DFT results

r²SCAN+rVV10 with HSE06 band edges predicts that N<sub>Sn</sub> in SnGa<sub>4</sub>Sb<sub>2</sub>Se (I-42m) has an unpaired electron count at charge +1 of 0.00 and an unpaired electron count at charge 0 of 1.
r²SCAN+rVV10 gives TlBr<sub>3</sub>Cl (P1) a distance between nearest bromine atoms of 2.35 angstrom, a minimum thallium–chlorine bond distance d<sub>min</sub> of 2.36 angstrom and a minimum thallium–bromine bond distance d<sub>min</sub> of 2.47 angstrom.
DD-RSH-CAM gives V<sub>O</sub> in α-quartz GeO<sub>2</sub> (P3<sub>1</sub>21) (remark: further charges may be stable) an ε(+2/0) − E<sub>v</sub> of 4.31 eV and an E<sub>c</sub> − ε(+2/0) of 4.25 eV.
DFT (r2SCAN) gives RhNiAg<sub>2</sub>O<sub>4</sub> (P2/m) a calculated E<sub>gap</sub> of 0.00 eV.
DFT (r2SCAN) predicts that the (110) surface of AgTeO2(NO3) (Pbcn) (ending in Ag over 2 O) has an isotropic surface stress f (tensile positive) of 0.1 N/m.
hybrid DFT (HSE06) gives Ge<sub>Sb</sub> in GeSb<sub>4</sub>S<sub>7</sub> (P2<sub>1</sub>/m) (2e (0.85, 0.25, 0.45)) (remark: further charges may be stable) an ε(+1/−1) − E<sub>v</sub> of 0.24 eV and an E<sub>c</sub> − ε(+1/−1) of 1.39 eV.
DFT (r2SCAN) predicts that the (100) surface of L12 TiAl3 (Pm-3m) (ending in 2 Al over TiAl) has an electron work function of 4.28 eV.
hybrid DFT (HSE06) predicts that the (210) surface of TiVF6 (Fm-3m) (ending in F (out of TiVF4) over half a plane of F, TiVF3 (out of TiVF4) and 2 F, from the bulk band edges) has an ionization energy of 5.86 eV.
DFT (r2SCAN) predicts that the (011) surface of Ba3SrMo4O16 (P1) (ending in 2 O over 2 O and BaSrMo2 and, on the other side, ending in 2 O over 2 O and Ba2Mo2) has a γ<sub>avg</sub> of 0.44 J/m2 and a mean tensile surface stress averaged over in-plane directions of 0.8 N/m.
DFT (r2SCAN) predicts that the (0001) facet of FeTaB (P-62m) (top layer Ta<sub>3</sub>B, then Fe<sub>3</sub>B<sub>2</sub>) has an electron work function of 4.63 eV.
r²SCAN+rVV10 with HSE06 band edges predicts that Zr<sub>i</sub> in ordered Hf<sub>0.75</sub>Zr<sub>0.25</sub>S<sub>2</sub> (R-3m) (remark: further charges may be stable) has a zero-phonon energy for hole capture at a centre of charge +3 of 0.92 eV, a reorganisation energy λ for hole capture by a centre of charge +3 of 0.35 eV, a mean phonon energy ħω for hole capture at q = +3 of 31 meV, a Huang–Rhys factor (lower bound) for hole capture in the +3 charge state of 11.2, a classical barrier height E<sub>b</sub> for nonradiative h⁺ capture at q = +3 of 0.23 eV and a free-to-bound emission peak (radiative hole capture, initial q = +3) of 0.57 eV.
DD-RSH-CAM gives V<sub>O</sub> in Nb<sub>2</sub>Ca<sub>2</sub>O<sub>7</sub> (Fd-3m) (Wyckoff position 8a (0.12, 0.12, 0.12)) (remark: further charges may be stable; The perfect crystal gains by a distortion that a defect or a carrier set off in another calculation, so it is probably unstable at 0 K, and these numbers are for the undistorted form) an ε(+2/0) − E<sub>v</sub> of 3.00 eV and an E<sub>c</sub> − ε(+2/0) of 0.74 eV.